Calculated properties

PbSnTe$_{2}$ (P4/mmm, #123)
functional: Meep, on r²SCAN+rVV10 with the gap of HSE06
extinction ratio of the wire grid at 248 nm: 10.5 dB
wire grid polarizer transmission (248 nm): 41 %

Cd4ZnTe5 (R3m)
functional: DFT-HSE06
calculated band gap: 1.52 eV
lab value: Cd0.8Zn0.2Te (alloy, F-43m): optical gap = 1.57 eV (300 K, transmission cut-on energy, optical transmission)

BeZnSi$_{2}$As$_{4}$ (I$\bar{4}$, #82)
functional: Boltzmann equation in r²SCAN
Wigner coherence term as a fraction of the total lattice thermal conductivity at 300 K (r2SCAN, Boltzmann transport): 0.15 %
max/min LTC anisotropy at 300 K (DFT-r2SCAN + BTE): 1.12
smallest principal value of the lattice thermal conductivity tensor at 300 K from the Boltzmann transport equation with r²SCAN: 36.21 W/m·K
mean relative spectral width of the phonon modes at 300 K from Boltzmann transport theory at the r²SCAN level: 0.41 %
lattice thermal conductivity (κ$_{xx}$ + κ$_{yy}$ + κ$_{zz}$)/3 at 300 K in r2SCAN: 39.0 W/m·K

Al$_{2}$O$_{3}$ (aluminum oxide) (Pbcn, #60)
functional: DFT-r2SCAN
net magnetic moment μ: 0.00 μB/atom

Pt$_{2}$ZrSn (Fm$\bar{3}$m, #225)
functional: DFT-r2SCAN
V/N: 18.3 Å3/atom

Sr2Ag2NiO2Se2 (I4/mmm), temperature: 300
functional: Boltzmann equation in the hybrid HSE06
average phonon linewidth-to-frequency ratio at 300 K from the Boltzmann transport equation with HSE06: 6.54 %
relative coherence contribution to the lattice thermal conductivity at 300 K (BTE, HSE06): 17.90 %

Sc$_{6}$Al$_{2}$C (Fm$\bar{3}$m, #225)
functional: r²SCAN with the coupling to phonons
electronic heat capacity coefficient calculated with r2SCAN, after any correction for spin-orbit interaction: 24.59 mJ/(mol K²)

RbCuMnS$_{2}$ (I$\bar{4}$m2, #119)
functional: DFT-HSE06
phonon mean free path at 50% cumulative lattice thermal conductivity at 300 K (BTE, HSE06): 14.2 nm
fractional four-phonon scattering rate Γ$_{4}$/Γ$_{tot}$ of heat-carrying phonons at 300 K from the HSE06 Boltzmann transport equation (BTE): 20.4 %

YFeO3 (R-3c)
functional: r²SCAN+U
calculated density: 5.65 g/cm3
energy relative to competing phases: 74 meV per atom
lab value: YFeO3 (perovskite, Pnma): density = 5.667 g/cm³ (from unit-cell volume)

Mg$_{2}$ZnS$_{3}$(33$\bar{1}$) slab (Cc, #9)
functional: r²SCAN+rVV10
surface energy per unit area: 0.74 J/m²

BiAsTeSe$_{2}$ (R3m, #160)
functional: HSE06+D3
V/N: 25.7 Å3/atom

La$_{4}$As$_{3}$S (Cmmm, #65)
functional: r²SCAN+rVV10
incompressibility: 75 GPa

Sr$_{2}$Ga$_{3}$Sn(10$\bar{1}$2) slab (P3m1, #156)
functional: DFT-r2SCAN
surface energy per unit area: 0.69 J/m²

HoNiIn5 (P4/mmm)
functional: Meep, on r²SCAN+rVV10
photomask dense-line image contrast: 92.5 %
reticle-induced offset in best focus between two pitches: 15.4 nm

Ir$_{3}$Sn$_{7}$ (Im$\bar{3}$m, #229)
functional: DFT-PBEsol
incompressibility: 129 GPa

MgSbF$_{5}$ (C2/c, #15)
functional: an optimally tuned hybrid (PBE-based)
tuned fraction of short-range exact exchange: 46.5 %
Wannier function spread (tuning orbital): 0.57 Å²

MoSi (P2$_{1}$3, #198)
functional: r²SCAN, harmonic
lowest zone-centre optical mode frequency calculated with r2SCAN (negative if imaginary): 124 cm⁻¹
largest vibrational wavenumber at the Brillouin-zone centre (r2SCAN, LO shift omitted): 437 cm⁻¹
softest cell-doubling zone-boundary phonon in r2SCAN (imaginary frequencies given as negative): 66 cm⁻¹
largest-magnitude imaginary frequency in the r2SCAN phonon spectrum (shown as negative, 0 if none): 0 cm⁻¹
phonon cutoff frequency from r2SCAN: 437 cm⁻¹
r²SCAN mean phonon frequency: 244 cm⁻¹

YCuS$_{2}$ (Pnma, #62)
functional: DFT-r2SCAN
shear modulus: 32 GPa
Young's modulus E: 84 GPa

La4Bi3Te (I4/mmm)
functional: r²SCAN+rVV10
calculated density: 7.62 g/cm3
energy relative to competing phases: -1 meV per atom
cohesive energy of the solid: 4.85 eV per atom
DOS at E$_{F}$: 0.30 per eV per atom

Ba$_{2}$MgS$_{3}$ (Pnma, #62)
functional: r²SCAN+rVV10
highest principal lattice thermal conductivity (LTC) at 300 K from an r2SCAN phonon BTE calculation: 3.27 W/m·K

Ag$_{2}$O$_{3}$ (silver(III) oxide) (Fdd2, #43)
functional: Slack's formula on r²SCAN's elastic constants
lattice thermal conductivity at 300 K from the Slack model: 2.6 W/m·K

La$_{10}$Bi$_{8}$O$_{27}$ (P1, #1)
functional: DFT-r2SCAN
incompressibility: 62 GPa

delafossite AgScO2 (R-3m)
functional: DFT-r2SCAN
incompressibility: 137 GPa

Mn2Ni5Ge (Pbam), (010) surface
functional: DFT-r2SCAN
surface energy per unit area: 1.94 J/m²